Simulation summary

compound  case  method  remark  result
melt-quenched amorphous InGaZnO4 (quench rate 270 K/ps)  In atom (neighbours O at 2.08, 2.11, 2.14, 2.15 and 2.17 Å; nearest metal Zn at 2.84 Å; 5.93 Å from the defect) at an O vacancy holding one H (charge 0; as H on metal; the missing O was bonded to 2 In and 1 Ga; nearest metals Ga at 1.7 Å, In at 2.3 Å, In at 3.3 Å, Ga at 3.5 Å and Zn at 3.7 Å)  r²SCAN  a learned potential made the glass; this form is never the stable one in HSE06  l = 0 component of the spin population in the atom's PAW augmentation sphere 0.002 electrons; spin-up minus spin-down p occupancy of the atom's PAW sphere -0.001 electrons; d-orbital spin population in the atom's PAW sphere 0.000 electrons
amorphous gallium zinc oxide with an atomic Ga:Zn ratio of 5:1  Ga atom (neighbours O at 1.85, 1.86, 1.86 and 1.87 Å; nearest metal Ga at 3.11 Å; 1.67 Å from the defect) at an O vacancy (charge +1; the missing O was bonded to 2 Ga and 1 Zn; nearest metals Ga at 1.7 Å, Ga at 2.5 Å, Zn at 2.8 Å, Ga at 3.4 Å and Ga at 3.6 Å)  r²SCAN  a learned potential made the glass; it may ionize in a larger cell; this form is never the stable one in HSE06  l = 0 component of the spin population in the atom's PAW augmentation sphere 0.013 electrons; spin-up minus spin-down p occupancy of the atom's PAW sphere 0.008 electrons; d-orbital spin population in the atom's PAW sphere 0.000 electrons
amorphous In-Ga-Zn oxide (In:Ga:Zn = 1:3:6)  O atom (neighbours Ga at 1.83 Å (which has 3 O), Ga at 2.04 Å (5 O), In at 2.17 Å (5 O), Zn at 2.39 Å (5 O); 3.08 Å from the defect) at an O vacancy (charge +1; the missing O was bonded to 2 Ga and 1 Zn; nearest metals Ga at 1.7 Å, Ga at 1.8 Å, Zn at 2.6 Å, Zn at 3.2 Å and Ga at 3.3 Å)  LAK on r²SCAN geometries  a learned potential made the glass; this form is never the stable one in HSE06  l = 0 component of the spin population in the atom's PAW augmentation sphere 0.003 electrons; spin-up minus spin-down p occupancy of the atom's PAW sphere 0.066 electrons
amorphous In-Ga-Zn oxide (In:Ga:Zn = 4:2:3)  In atom (neighbours O at 2.12, 2.12, 2.15, 2.17 and 2.24 Å; nearest metal In at 2.98 Å; 2.57 Å from the defect) at an O vacancy (charge +1; the missing O was bonded to 3 In and 1 Zn; nearest metals Zn at 2.0 Å, In at 2.1 Å, In at 2.6 Å, In at 3.1 Å and Zn at 3.6 Å)  LAK on r²SCAN geometries  a learned potential made the glass; it may ionize in a larger cell; this form is never the stable one in HSE06  l = 0 component of the spin population in the atom's PAW augmentation sphere 0.007 electrons; spin-up minus spin-down p occupancy of the atom's PAW sphere 0.001 electrons; d-orbital spin population in the atom's PAW sphere 0.001 electrons